DFT results

## intermetallic PtAu₂Sn₆ (space group P-31m)
r2SCAN results
colour CIELAB (L*): 87
colour CIELAB (a*): -1
colour CIELAB (b*): 0.00
colour CIELAB (C*): 1

## LaPTe (space group P2₁/m)
r2SCAN+rVV10 results
colour CIELAB (L*): 66
colour CIELAB (a*): -1
colour CIELAB (b*): -2
colour CIELAB (C*): 2

## intermetallic Ta₆RhIr₅ (space group Immm)
r2SCAN results
colour CIELAB (L*): 76
colour CIELAB (a*): -3
colour CIELAB (b*): -6
colour CIELAB (C*): 7

## tantalum rhodium silicide (Ta₂RhSi₂) (space group C2/m)
r2SCAN results
colour CIELAB (L*): 77
colour CIELAB (a*): -1
colour CIELAB (b*): 3
colour CIELAB (C*): 4

## intermetallic V₅Mo₄Au (space group P4/mmm)
r2SCAN results
colour CIELAB (L*): 82
colour CIELAB (a*): 0.00
colour CIELAB (b*): 3
colour CIELAB (C*): 3

## intermetallic LaIrZn₂Al (space group Imm2)
r2SCAN results
colour CIELAB (L*): 80
colour CIELAB (a*): 2
colour CIELAB (b*): 5
colour CIELAB (C*): 5

## intermetallic LaPdIn₄ (space group Cmcm)
r2SCAN results
colour CIELAB (L*): 83
colour CIELAB (a*): 1
colour CIELAB (b*): 4
colour CIELAB (C*): 4

## ZrGeSi (space group Cmcm)
r2SCAN results
colour CIELAB (L*): 80
colour CIELAB (a*): 0.00
colour CIELAB (b*): 2
colour CIELAB (C*): 2

## Pd3In (space group Pm-3m)
r2SCAN results
colour CIELAB (L*): 85
colour CIELAB (a*): -1
colour CIELAB (b*): 7
colour CIELAB (C*): 7

## intermetallic CaInGaSn (space group Pmmm)
r2SCAN results
colour CIELAB (L*): 90
colour CIELAB (a*): 1
colour CIELAB (b*): 1
colour CIELAB (C*): 1

## Hf2Be17 (space group R-3m)
r2SCAN results
colour CIELAB (L*): 77
colour CIELAB (a*): 0.00
colour CIELAB (b*): 3
colour CIELAB (C*): 3

## intermetallic Zr₂Ir₃Pt₃ (space group Pmmm)
r2SCAN results
colour CIELAB (L*): 76
colour CIELAB (a*): 1
colour CIELAB (b*): -7
colour CIELAB (C*): 7

## intermetallic Sc₅HfAu₆ (space group Immm)
r2SCAN results
colour CIELAB (L*): 66
colour CIELAB (a*): 11
colour CIELAB (b*): 7
colour CIELAB (C*): 13

## niobium nickel boride (Nb₂NiB₃) (space group Fmmm)
r2SCAN results
colour CIELAB (L*): 76
colour CIELAB (a*): 0.00
colour CIELAB (b*): 1
colour CIELAB (C*): 1

## cobalt nickel antimonide (CoNiSb₄) (space group P2/m)
r2SCAN results
colour CIELAB (L*): 81
colour CIELAB (a*): 0.00
colour CIELAB (b*): 1
colour CIELAB (C*): 1

## intermetallic Zr₃RhGa₅ (space group P-62m)
r2SCAN results
colour CIELAB (L*): 78
colour CIELAB (a*): -3
colour CIELAB (b*): 2
colour CIELAB (C*): 3